monoclinic V2Ca2O7 (C2/m, no. 12) was studied in LDA (remark: doubtful), where its mean electron mass equals 1.83 m_e.